Simulation summary

Au$_{2}$CuSn (P4/mmm, tetragonal) / r2SCAN+SOC / volume 17.3 Å³/atom